crystal  case  functional  remark  net areal density of Ir atoms added per cycle at 200 °C [atoms/nm²]
two-step (AB) thermal ALD of Ir on single-crystal Ir(111), A = IrCl₃, B = NH₃  doses: 10 Pa for 2 s then 100 Pa for 10 s, with 5 s purges  a mean-field microkinetic model on r²SCAN+rVV10//rev-vdW-DF2 (worse than guessing on published processes)  this model missed its lab check; no growth of Ir; that may be false, as this functional puts deposition too far uphill; not yet steady  0.011